Calculated properties

Q: What does r²SCAN give for tetragonal Ti6TaPd9 in #129?
A: The calculated E_gap is 0.0 eV.

Task: estimate the DFT-LDA result for orthorhombic La5Sc in #63.
Answer: calculated E_gap 0.0 eV

Task: estimate the evGW0 result for cubic Na2WO4.
Answer: calculated E_gap 8.2 eV

Q: What does HSE give for trigonal LaAcO2S in #156?
A: The calculated E_gap is 4.3 eV.

Q: What does an optimally tuned hybrid with spin-orbit coupling give for beta-Cd3TeO6?
A: The calculated E_gap is 3.0 eV.

Q: What does HSE give for triclinic AgFe2F7 in #2?
A: The calculated E_gap is 2.3 eV.

Q: What does DD-r²SCANH with spin-orbit coupling give for triclinic Al3NbO4(PO4)2 in #2?
A: The calculated E_gap is 7.2 eV.

Task: estimate the r²SCANh result for monoclinic Ca11ZrC24 in #12.
Answer: calculated E_gap 1.1 eV

Task: estimate the HSE result for monoclinic TlLaGe2O6 in #15.
Answer: calculated E_gap 4.8 eV

Q: What does HSE give for tetragonal PbSn2O6 in #136?
A: The calculated E_gap is 1.7 eV.

Task: estimate the r²SCAN result for orthorhombic Ba3Ru2O9 in #63.
Answer: calculated E_gap 0.0 eV

When BaTa2O6 (orthorhombic) is measured, the band gap is 4.1 eV.
Q: What does DD-r²SCANH with spin-orbit coupling give for orthorhombic BaTa2O6 in #55?
A: The calculated E_gap is 5.3 eV.

Q: What does HSE give for triclinic ThP2O7 in #2?
A: The calculated E_gap is 7.4 eV.

Task: estimate the PBE0 result for triclinic Ca16Hf15TeO48 in #1.
Answer: calculated E_gap 4.9 eV

Q: What does r²SCAN give for trigonal Mn6Sc2O9 in #162?
A: The calculated E_gap is 2.3 eV.

Q: What does r²SCAN give for cubic MnFe3N4 in #215?
A: The calculated E_gap is 0.0 eV.

Q: What does HSE give for cubic CaO2 in #205?
A: The calculated E_gap is 5.8 eV.

Q: What does evGW0 give for triclinic (C16H17ONSe)(C16H17O2N) in #1?
A: The calculated E_gap is 5.0 eV.

Task: estimate the r²SCAN result for hexagonal Y3Zr2Sn3 in #193.
Answer: calculated E_gap 0.0 eV

In experiments on PtAs2 (Pa-3), the band gap is 0.8 eV (thermal gap).
Q: What does HSE give for orthorhombic PtAs2 in #61?
A: The calculated E_gap is 0.5 eV.

Q: What does DD-RSH-CAM with spin-orbit coupling give for monoclinic CaBAsO5 in #14?
A: The calculated E_gap is 7.6 eV.

Q: What does r²SCAN give for rhombohedral Sc15Pd4Al5 in #160?
A: The calculated E_gap is 0.0 eV.

Task: estimate the HSE result for triclinic NaLa12Sn2VO24 in #1.
Answer: calculated E_gap 2.0 eV

Task: estimate the HSE result for tetragonal LiCuIn2S4 in #82.
Answer: calculated E_gap 2.0 eV

Task: estimate the DD-r²SCANH with spin-orbit coupling result for triclinic Ba10(O2)(PO4)6 in #2.
Answer: calculated E_gap 6.3 eV

Task: estimate the HSE result for monoclinic Pt4Br7F9 in #3.
Answer: calculated E_gap 2.2 eV

Task: estimate the G0W0 with spin-orbit coupling result for monoclinic Li2SnO3.
Answer: calculated E_gap 6.0 eV

Q: What does HSE give for RbAu(OH)4 in C2/m?
A: The calculated E_gap is 4.1 eV.

Q: What does HSE give for InSbO2F4 in P21/c?
A: The calculated E_gap is 3.1 eV.

Task: estimate the an optimally tuned hybrid with spin-orbit coupling result for triclinic Sn3SiO4(PO4)2 in #1.
Answer: calculated E_gap 6.5 eV

Task: estimate the HSE result for cubic NaDyO2 in #227 (remark: 4f levels left out).
Answer: calculated E_gap 5.7 eV

Q: What does HSE give for orthorhombic Ni3(BO3)2 in #58?
A: The calculated E_gap is 4.9 eV.